Simulation summary

Crystal & Space group & Method & Computed minimum direct band gap [eV] \\
\hline
W3TeSe5 & No. 8 & HSE06 & 1.64 \\